* monoclinic hafnium(IV) oxide, point defect C_O, 3-fold O site, q = +4, relaxed to an off-site C_i–V_O-like geometry, no phonon–carrier scattering, defect density 1e20 cm⁻³, isotropic average: PBEsol (partly with r2SCAN force constants) + T-matrix and Boltzmann transport (remark: the same calculation in r2SCAN missed its lab check on dopants that give free carriers; the defect's scattering is probably a little low; the host's anharmonic force constants fit less well than usual) kL (T = 300 K, boundary scattering length 20 nm) 4.07 W/(m K), kL (T = 300 K, boundary scattering length 100 nm) 5.75 W/(m K), kL (T = 300 K, boundary scattering length 1000 nm) 7.78 W/(m K)
* *CH2C(CH)CH2O → *CH2C(C)CH2O + *H over Ru(10-15): rev-vdW-DF2 (remark: this method missed its lab check) Ea from the adsorbed reactant 0.10 eV
* a-Si3N4 with 4.3 NH2/nm² and 4.3 NH/nm², reaction [C2F3O2]* + MoCl5 → Cl* + [C2F3O2]MoCl4 at a full inhibitor layer of CF3COOH (bound by CF3COOH + NH2* → C2O2F3* + NH3; 3.4 per nm²), surface cell area 1.16 nm², p = 10 Pa: transition-state theory on rev-vdW-DF2//r2SCAN+rVV10 (remark: not checked against measurements; its edge-sharing tetrahedra may be unusually reactive; one patch of a glass that a learned potential made; the slab has a lower form; with estimated vibrations) log10 of the rate constant from the adsorbed state in s⁻¹ at 400 °C -3.9
* amorphous gallium-zinc oxide (1:2 Ga:Zn), Ga atom (bonded to 4 O; 3.45 Å from the defect) at interstitial H (charge -1; as H on metal; nearest metals Ga at 1.6 Å, Zn at 1.8 Å, Zn at 2.8 Å, Ga at 2.9 Å and Ga at 2.9 Å): HSE06 on r2SCAN geometries (remark: such values missed their lab check; a learned potential made the glass; usually not the lowest form at this charge; the sign means little, as η is near 1) C_Q (e²qQ/h) of ⁷¹Ga 7.1 MHz
* reaction step from MoBr4* and AlH2* to AlH2Br* and MoBr3* on the Mo(110) facet: harmonic transition-state theory on optB88-vdW//rev-vdW-DF2 (remark: the same calculation in rev-vdW-DF2 missed its lab check on barriers; the barrier may be far too high, as the path may not begin at the reactant's lowest pose; only an estimate, as no saddle converged; a reactant or product has no intact minimum) log10(kf/s⁻¹) at 200 °C, per site at unit coverages 8.4, log10(kf/s⁻¹) at 300 °C, per site at unit coverages 9.0, log10(kf/s⁻¹) at 400 °C, per site at unit coverages 9.5
* clean W(110), Mo(CO)6 adsorbed on a full inhibitor layer of 1,2,4-triazole (bound by triazole → C2H3N3*; 2.7 per nm²), less one molecule per cell,, 1.48 nm² supercell: rev-vdW-DF2//r2SCAN+rVV10 (remark: not checked against measurements) adsorption energy for molecular (undissociated) adsorption, negative if favorable -4.53 eV
* a single Ir adatom on Ir(111) with Mo in a quarter of its top layer: PBEsol (remark: the same calculation in r2SCAN+rVV10 missed its lab check on metal adatoms; the added element's arrangement is assumed) adatom adsorption energy, E_ads = E(slab+atom) − E(slab) − E(atom) -6.817 eV
* Pt(MeCp)Me3 adsorbed on bare β-Ga2O3(010), non-dissociative adsorption, θ = 0.73 nm⁻²: r2SCAN+rVV10 (remark: partly dissociated, with a bond stretched by over 18%; the surface is metastable, as it has a lower form) shortest Pt_ads–O_surf bond distance 2.23 Å, shortest C_ads–Ga_surf bond distance 2.02 Å, largest change in d(Pt–C) from the free to the adsorbed molecule 1.607 Å, maximum change in C–C bond length upon adsorption -0.052 Å, largest change in d(C–H) from the free to the adsorbed molecule 0.016 Å
* TS for the abstraction MoO2F2 + SiH3 → MoO2F + SiH3F in the gas phase, doublet pathway: ωB97X-D3(BJ) r_Mo–F (breaking bond) 1.96 Å, Mayer bond order of the scissile molybdenum–fluorine bond 0.57, incipient Si–F bond distance 2.28 Å, Mayer bond order of the forming Si-F bond 0.23
* α-AlF3(01-12) at its fivefold site, reaction Al(CO)2* + 3 F* → Al vacancy + AlF3(CO)2(g) at a top Al atom (originally bonded to 5 F), 1.92 nm² cell: HSE06-D3(BJ)//r2SCAN+rVV10 (remark: not checked against measurements; a state may be metastable) E_des(etch product) 3.12 eV
* IrAl (Pm-3m), free-standing 0.57 nm diameter [110] nanowire, 8 atoms per repeat, as Al4Ir4: PBEsol on rescaled r2SCAN geometries (remark: not checked against measurements) per-atom excess energy E_exc vs. bulk (0 K) 1.725 eV atom⁻¹, effective surface energy γ_eff at 0 K (excess energy per nominal area) 2.93 J/m²
* wet chemical oxidation of the In-P bond in InP (cluster model InCl2(H2O)-PH2) by aqueous H2O2, 3 more waters included explicitly, 1 mol dm⁻³ etchant, oxidation proceeds stepwise: r2SCAN-D4/SMD//B3LYP-D4 (remark: this method missed its lab check; includes the metal's uptake of water; the metal may hold too few waters) Gibbs free energy of the product complex relative to the separated reactants at 25 °C -337.9 kJ mol⁻¹